formula & symmetry & case & method & remark & result \\
\hline
commensurately grown Si0.5Ge0.5 on the (001) surface of silicon & - & Ge atom (bonded to 2 Si at 2.39 to 2.69 Å and 2 Ge at 2.45 to 2.52 Å; 2.1 Å from the defect's centre; 6.6 Å into the Si0.5Ge0.5 from the interface) at a Ge vacancy (charge -2; 7.8 Å into the Si0.5Ge0.5 from the interface) in a stack & r2SCAN ΔSCF on HSE06 geometries & atoms' shifts narrowly missed their lab check; one small model of the interface & core-level Ge 2p binding-energy shift (relative to the same atom without the defect) -0.89 eV \\
amorphous In-Ga-Zn oxide (In:Ga:Zn = 2:3:1) & - & O atom (bonded to 1 In and 2 Ga; to 3 Ga without the defect; 2.80 Å from the defect) at an O vacancy (charge +2; the missing O was bonded to 1 In and 2 Ga; nearest metals Ga at 2.0 Å, In at 2.0 Å, Ga at 3.0 Å, Ga at 3.1 Å and Ga at 3.5 Å) & r²SCAN & such values missed their lab check; a learned potential made the glass & quadrupole coupling C_Q of ¹⁷O 5.67 MHz; field-gradient asymmetry η 0.38 \\
gaseous ZrF3(NH2) & - & name: amidotrifluorozirconium & binary-encounter-Bethe (BEB) theory on G0W0 levels//ωB97X-D3(BJ) & not checked against measurements & electron-impact ionization rate coefficient (Maxwellian electrons, kT = 2 eV) 9.3e-17 m³/s; electron-impact ionization rate coefficient (Maxwellian electrons, kT = 3 eV) 9.8e-16 m³/s; electron-impact ionization rate coefficient (Maxwellian electrons, kT = 5 eV) 8.2e-15 m³/s; electron-impact ionization rate coefficient (Maxwellian electrons, kT = 10 eV) 5.2e-14 m³/s \\
NbAl3 & No. 139 & vacancy-mediated migration of platinum, on Al's site, paired with a vacancy of Al & optB86b-vdW on r2SCAN geometries & not checked against measurements; activation energies built on it missed their lab check & migration barrier (in all three dimensions) 2.05 eV; top of the highest hop in which the guest moves (above the lowest guest-vacancy pair) 2.05 eV \\
luzonite-type Ga0.75Al0.25As & - & scandium atom occupying an aluminum lattice site, an ordered alloy, in the growth that favours it most, with chemical potentials relative to the elements of -3.19 eV for Sc and -1.25 eV for Al & r2SCAN with HSE06 band edges & not checked against measurements & formation energy with Fermi level at valence band top (charge 0) 1.64 eV; formation energy with Fermi level at valence band top (charge -1) 3.66 eV; formation energy with Fermi level in mid gap 1.64 eV \\
F-covered monoclinic ZrO2(-111), 18.0 F atoms/nm² & - & reaction Zr* + 4 F* + 4 Ga(NMe2)3(g) → Zr vacancy + Zr(NMe2)4(g) + 4 GaF(NMe2)2(g) at a top Zr atom (originally bonded to 6 F; already out on the surface, 6.4 Å from its lattice site), in a rebuilt form of the surface, 1.33 nm² cell & RPBE//r2SCAN+rVV10 & r2SCAN+rVV10 missed its lab check on which materials etch; the surface has many rebuilt forms, and lower ones may exist; the surface is metastable, as it has a lower form & overall reaction energy per atom removed 2.59 eV \\
AlN & - & vacancy–gallium defect pair (V_N–Ga_Al), charge +2, spin 1/2, about Cs symmetry, nucleus: Al with 4 N at 1.88 to 1.89 Å, 3.13 Å from the atom with the most spin & PBEsol on HSE06 geometries & the isotropic part lacks core polarization & isotropic ²⁷Al hyperfine coupling a 12.8 MHz; axial ²⁷Al hyperfine coupling b (A∥ = a + 2b) 0.49 MHz \\
2H-WSe2 & No. 194 & hydrogen–niobium defect pair (H_i–Nb_W), 2H polytype, at the measured lattice, charge 0, C2v symmetry, atom: the defect's H, with 2 W and 1 Nb as neighbours & r²SCAN & - & on-site force constant (stiffest axis, with all other atoms held) 7.25 eV/Å²; on-site force constant (middle axis, with all other atoms held) 6.82 eV/Å²; on-site force constant (softest axis, with all other atoms held) 2.37 eV/Å²; harmonic zero-point energy with H less that with D 64 meV \\
Hf0.5Zr0.5O2:Zn (Pca2₁, 3.12% cation-site substitution, 1.56% of O sites vacant for charge balance) & - & (001) film at -2% biaxial strain, one quasi-random Zr16Hf15ZnO63 cell, uniform polarization reversal through the tetragonal structure & r2SCAN+rVV10 & not checked against measurements & switching barrier 51.3 meV per formula unit; energy of the reversed state relative to the start, with the dopants left in place 13.2 meV per formula unit; spontaneous polarization (half the charge switched along c) 55.7 μC/cm² \\
regular Si-Si bond with added OH near the interface of SiO2 on Si0.75Ge0.25(001) strained to Si & - & 1.6 Å into the Si0.75Ge0.25 from interface 1 & HSE06 & one site in one model; a metastable level; a lower structure may be missing; its depth differs with its charge; this method missed its lab check & transition level above valence band of Si0.75Ge0.25 (0/-1) 0.53 eV \\
ordered In0.5Al0.5P & No. 115 & calcium atom occupying an indium lattice site & r²SCAN & - & unpaired electrons (charge 0) 1; unpaired electrons (charge -1) 0.0 \\
Y monomer on Pt(111) & - & - & r2SCAN+rVV10 & the program warned about an electronic state & distance to the nearest Pt atom (at its lowest site) 2.61 Å; height above the clean surface's outermost atom (at its lowest site) 2.04 Å; Bader charge (at its lowest site) 1.68 e; magnitude of its Hirshfeld spin moment (at its lowest site) 0.00 μB; energy in the hcp hollow less that in the fcc hollow -0.090 eV \\
a-Ta3N5 & - & reaction Ta-N + H2S → Ta-SH + H-N of one molecule with one Ta-N bond, lowest found in a search over such bonds & rev-vdW-DF2 on r2SCAN+rVV10 geometries & the same calculation in r2SCAN+rVV10 missed its lab check on reaction energies; a learned potential made the glass; the search is unsure in glasses with a metal; the attacked bond doesn't fully break & reaction energy (from the free gas and the empty glass, negative if favourable) -0.44 eV \\
Al & No. 225 & random distribution of In on the Al sublattice, 5.8 per 100 lattice sites & LDA on PBEsol geometries & - & density of states at the Fermi level 0.42 states/(eV atom) \\
zinc-blende Si0.5Ge0.5 & - & manganese atom occupying a silicon lattice site, an ordered alloy, charge +1, spin 1, about Td symmetry, nucleus: Si with 4 Ge at 2.39 to 2.41 Å, 3.94 Å from the atom with the most spin, mean of 12 alike & HSE06 & may be spin-contaminated; the isotropic part lacks core polarization & principal ²⁹Si hyperfine value (smallest in size) -5.44 MHz; principal ²⁹Si hyperfine value (middle in size) -8.19 MHz; principal ²⁹Si hyperfine value (largest in size) -8.63 MHz \\
transfer of one hydrogen atom from H2O* to the surface, leaving OH*, on Ir(211) initially covered with 1.6 Cp rings/nm² & - & 1.82 nm² cell & harmonic transition-state theory on rev-vdW-DF2 & this method missed its lab check on clean surfaces' barriers & log10 of the forward rate constant in s⁻¹ (200 °C) 8.4; log10 of the forward rate constant in s⁻¹ (300 °C) 9.1; log10 of the forward rate constant in s⁻¹ (400 °C) 9.7; log10 of the backward rate constant in s⁻¹ (300 °C, per site at unit coverages) 2.9 \\
Ta & No. 229 & random distribution of W on the Ta sublattice, 12.0 per 100 lattice sites & r2SCAN on PBEsol geometries & - & density of states at the Fermi level 1.1 states/(eV atom) \\
Si(100)-(2×1) surface with every surface dimer terminated by one Br per atom & - & etch step (*Si)2SiBr2 → the surface without it + SiBr2(g) (SiBr2 leaving; once the site has reacted with 1 Br2), 1.18 nm² cell & r2SCAN+rVV10 & includes the strain of a crowded layer; one ligand starts as a bridge to another atom; other bonds change too & Si-Si distance at the transition state (a bond that the reaction breaks, shorter of two) 2.53 Å; Si-Si distance at the transition state (a bond that the reaction breaks, longer of two) 3.67 Å; lower bound on the transition state's imaginary frequency 18 cm-1 \\
In-Ga-Zn oxide (amorphous, 3:2:1 metal atomic ratio) & - & In atom (bonded to 5 O; 3.59 Å from the defect) at interstitial H (charge +1; as a hydroxyl; nearest metals Zn at 2.3 Å, In at 2.4 Å, In at 2.6 Å, In at 2.7 Å and In at 3.5 Å) & r²SCAN & such values missed their lab check, which had only other elements; a learned potential made the glass & quadrupole coupling C_Q of ¹¹⁵In 154 MHz; field-gradient asymmetry η 0.59 \\
wet-etch step in which aqueous OH⁻ breaks the Si-Ge bond of the SiGe cluster model Si(OH)3-Ge(SiH3)3 & - & 3 further explicit waters, etchant at 1 mol/L, associative path & PBE0-D3(BJ)/SMD//B3LYP-D4 & this method missed its lab check; the change with temperature is unreliable; ωB97M-V's barriers for Ge and SiGe are far above those from measured etch rates & log10 of the Eyring rate per bond in s⁻¹ (80 °C, 1 mol/L of etchant) 3.2 \\
on-surface decomposition of Al(N(CH3)2)2I* to Al(N(CH3)2)2* and I* on D0₂₃ ZrAl3(110) with Al termination & - & - & r2SCAN+rVV10//rev-vdW-DF2 & the same calculation in rev-vdW-DF2 missed its lab check & activation barrier from the adsorbed reactant 0.36 eV; energy of the transition state relative to the gas-phase reactant -2.91 eV \\
amorphous InGaZnO4 (cooled at 3 K/ps) & - & O atom (bonded to 1 In, 1 Ga and 1 Zn; 3.65 Å from the defect) at an O vacancy (charge +2; the missing O was bonded to 1 In and 1 Ga; nearest metals In at 2.3 Å, Zn at 2.9 Å, Ga at 3.1 Å, In at 3.2 Å and In at 3.3 Å) & LAK on r2SCAN geometries & such values missed their lab check; a learned potential made the glass; includes a lasting rearrangement of the glass & quadrupole coupling C_Q of ¹⁷O -3.12 MHz \\
amorphous In-Ga oxide (In:Ga = 1:2) & - & O atom (neighbours Ga at 1.98 Å (which has 5 O), In at 2.13 Å (5 O), Ga at 2.14 Å (6 O), In at 2.22 Å (6 O)), defect-free, quenched sample 2, 1 eV broadening, energy scale calibrated to ZnO's measured peak & r2SCAN with half a core hole & such values missed their lab check; a learned potential made the glass & onset of the O K-edge absorption (where the cross-section reaches 0.25 Mb) 531.87 eV; centroid of the O K-edge absorption (over 528 to 548 eV) 538.72 eV; peak energy of the O K-edge absorption (1st of 2 peaks) 535.2 eV; peak energy of the O K-edge absorption (2nd of 2 peaks) 538.0 eV \\
RhSi & No. 62 & random distribution of N on the Rh sublattice, 6.0 per 100 lattice sites, or 12% of the Rh sites & GGA-PBEsol & many defects may have changed form on relaxing & typical distance from N to the nearest N 2.87 Å; typical distance from N to the nearest Rh 2.35 Å; typical distance from N to the nearest Si 1.77 Å; typical distance from Rh to the nearest Rh 2.83 Å; typical distance from Rh to the nearest Si 2.38 Å; typical distance from Si to the nearest Si 2.64 Å \\